First-principles data

According to r2SCAN+rVV10, Hf₂TiO₆ (space group #136) has a crystal density of 7.87 g/cc, an E_compound − E_competing phases of 57 meV atom⁻¹ and a cohesive energy of the solid of 7.58 eV per atom.

At the r2SCAN+rVV10 level, Ba₃V₂S₈(011̄5) surface (space group #166) shows a surface energy γ of 0.4 J/m².